the reaction CHNH* → CH* + NH* on Mo/Si-terminated tetragonal MoSi2(110) was studied in rev-vdW-DF2 (remark: this method missed its lab check), where its activation barrier from the adsorbed reactant equals 1.18 eV. the reaction Mo(NH)Cl3* → Mo(HCl)NCl2* on Mo/N-terminated β-Mo2N(001) was studied in harmonic transition-state theory on RPBE//rev-vdW-DF2 (remark: the program warned about an electronic state; no saddle was found on the path), where its log10 of the forward rate constant in s⁻¹ (200 °C) equals -6.0, its log10 of the forward rate constant in s⁻¹ (300 °C) equals -2.4 and its log10 of the forward rate constant in s⁻¹ (400 °C) equals 0.1. gaseous NiI2 (name: nickel diiodide) was studied in ωB97M-V//ωB97X-D3(BJ) (remark: not a one-electron transition, so may not be a spectrum's first strong band), where its change in the anion's energy on relaxing from the neutral's geometry equals -0.04 eV. Within r2SCAN+rVV10, a T-phase (P4mm) PbTiO$_{3}$ (001) layer between two grounded Pt (001) contacts (17 cation planes thick, ending in TiO2, at -1% biaxial strain, fcc Pt strained to fit the film, abrupt single-domain model, at the interface that the polarization points away from) (remark: not checked against measurements) is found to have an areal density of contacts from the film's O to the electrode's Pt of 13.6 per nm², a shortest length of contacts from the film's O to the electrode's Pt of 2.06 Å, a mean length of contacts from the film's O to the electrode's Pt of 2.06 Å, an areal density of contacts from the film's Ti to the electrode's Pt of 27.1 per nm², a shortest length of contacts from the film's Ti to the electrode's Pt of 3.08 Å and a mean length of contacts from the film's Ti to the electrode's Pt of 3.08 Å.